Crystal & Space group & System & Functional & Remark & Result \\
\hline
Sr$_2$Ag$_2$In & - & (101)-oriented slab, thickness: approx. 9 Å, indexing: ordered cell & HISS & - & work function 2.69 eV \\
Rb$_4$AuICl$_2$ & P2/m, monoclinic & v$_\text{Au}^{0}$ center, 32-site supercell, all Δμ = 0 relative to the elemental phases & r2SCAN+D3(BJ)-ATM & doubtful: it includes the strain energy of another functional's geometry & defect formation energy 0.71 eV \\
Hf$_4$InGaN$_2$ & P$\bar{6}$m2, hexagonal & - & HISS & - & density of states within about 0.2 eV of the Fermi level 0.246 states/eV per atom \\
AuIn$_2$ & Fm$\bar{3}$m, cubic & Ag$_\text{In}$ center, 1 in every 16 substituted & BEEF-vdW & - & density of states within about 0.4 eV of the Fermi level 0.390 states/eV per atom \\
Ge9Si5 & Cm & - & r2SCAN & - & theoretical widest gap near the Fermi level 0.707 eV; theoretical gap between filled and empty levels 0.707 eV \\
TiIr$_3$ & P6$_3$/mmc, hexagonal & - & r2SCAN & - & lattice constant a 5.486 Å; lattice constant c 4.398 Å \\
CrHfCN & Cm & V substituting for Cr, 1 in 8 & N12 & doubtful: it includes the strain energy of another functional's geometry & substitution energy -0.95 eV \\
HfTi$_2$VSe$_8$ & - & Cl$_\text{Se}$ center (next to 1 Hf and 2 Ti) in a sheet, 1 in every 16 substituted & HSE06 & doubtful: this k-mesh is coarse for a metal & work function 6.21 eV \\
SrRuIrSi$_2$(100) slab & I$\bar{4}$m2, tetragonal & film 10.4 angstroms in thickness & PBEsol & - & work function 4.06 eV \\
NaSbSe$_2$ & C2/m, monoclinic & - & TASK & - & median energy of the optical transitions 4.134 eV \\
Cu3Au-type VIr$_3$ & - & Pt$_\text{V}$ center, 1 in every 8 substituted & PBEsol & - & substitution energy 2.47 eV \\
Pt$_2$PdCu$_3$ & P4/mmm, tetragonal & - & MS-B86bl & doubtful: it includes the strain energy of another functional's geometry & energy of formation -0.12 eV/atom \\
InMnI$_3$(110) slab & C2/m, monoclinic & film 8.5 angstroms in thickness & r2SCAN & not the ground state; doubtful: it includes the strain energy of another functional's geometry & surface energy 0.08 J/m2 \\
MnVB$_6$ & Cm, monoclinic & - & PBEsol & - & energy of mixing from VB3 and MnB3 in the C2/m structure 8.814 meV/atom; Poisson's ratio (Hill average) 0.192; longitudinal speed of sound in a polycrystal 10.84 km/s; transverse speed of sound in a polycrystal 6.696 km/s; elastic Debye temperature 1129 K \\
KZnSb(11$\bar{2}$0) slab & P6$_3$/mmc, hexagonal & film 6.7 angstroms in thickness & PBEsol & - & surface energy 0.49 J/m2 \\
HfRhGe & P31m & neutral Ge-on-Hf antisite, 27-atom cell, from the pure elements & PBEsol & - & defect formation energy 2.61 eV \\